Computed values

WC-type niobium(III) nitride, P = 1.5 GPa; HSE06; DOS within ~0.2 eV of EF 0.026 states/eV per atom
Sc2SiSe (space group R-3m), +3% uniaxial strain along [11-20]; revTPSS; DOS within ~0.2 eV of EF 0.234 states/eV per atom; Fermi velocity averaged over the Fermi surface 4.968 10⁵ m/s
nickel monosilicide (space group C2/m), lattice fixed to that of NiGe; HSE06; DOS within ~0.2 eV of EF 0.243 states/eV per atom
Pt₄Co₂PdNi (space group Amm2); PBEsol; DOS within ~0.2 eV of EF 1.321 states/eV per atom; spin polarization around the Fermi energy -55.05 %; maximum local spin moment 2.003 Bohr magnetons
ZrIr6Al (space group P4/mmm), -2% uniaxial strain along [001]; HSE06; DOS within ~0.2 eV of EF 0.574 states/eV per atom; strain energy Es 4.544 meV per atom; longitudinal stress in uniaxial tension (+) or compression (−) -4.984 GPa
VNiSi₃ (space group Cmmm); r2SCAN; DOS within ~0.2 eV of EF 0.387 states/eV per atom; spin polarization around the Fermi energy 34.66 %; maximum local spin moment 2.037 Bohr magnetons
PtCo₂Ge₂ (space group P4/mbm); vdW-DF-cx; DOS within ~0.2 eV of EF 0.657 states/eV per atom
SrPdNiAl5 (space group Imm2); vdW-DF2; DOS within ~0.2 eV of EF 0.328 states/eV per atom
Nb₂Ge (space group I4/mmm); PBEsol; DOS within ~0.2 eV of EF 0.554 states/eV per atom; Fermi velocity averaged over the Fermi surface 4.568 10⁵ m/s; G_VRH 90.42 GPa; Hill-averaged Young's modulus 233.2 GPa; c11 283.9 GPa; c12 137.3 GPa
NbRh₄Al (space group F4̄3m), lattice fixed to that of NbCo₄Al; PBEsol; DOS within ~0.2 eV of EF 0.680 states/eV per atom; G_VRH 186.9 GPa; Hill-averaged Young's modulus 510.7 GPa; c11 836.5 GPa; c12 536.3 GPa; c44 216.5 GPa
CoNi₂Ga (space group P4/mmm), (001)-plane biaxial strain: -3%, cell clamped out of plane; AM05; DOS within ~0.2 eV of EF 1.062 states/eV per atom; Fermi velocity averaged over the Fermi surface 2.245 10⁵ m/s; spin polarization around the Fermi energy -48.67 %; maximum local spin moment 1.047 Bohr magnetons; strain energy Es 30.68 meV per atom; average in-plane normal stress (+ tensile, − compressive) -15.66 GPa
ScTiNi (space group P6̄2m); PBEsol; DOS within ~0.2 eV of EF 0.738 states/eV per atom
Ti₄FeC₂N₃ (space group R3m); TM; DOS within ~0.2 eV of EF 0.192 states/eV per atom
Rb₂IrCl₂Br₄ (space group I4/mmm); PBEsol; DOS within ~0.2 eV of EF 0.775 states/eV per atom
GdNiO₂ (space group P4/mmm); HISS; DOS within ~0.2 eV of EF 0.055 states/eV per atom; spin polarization around the Fermi energy 84.91 %; G_VRH 71.93 GPa; Hill-averaged Young's modulus 189.5 GPa; c11 375.4 GPa; c12 166.6 GPa
Ti₂NbCu₆ (space group P6/mmm); LDA+SOC; DOS within ~0.2 eV of EF 0.565 states/eV per atom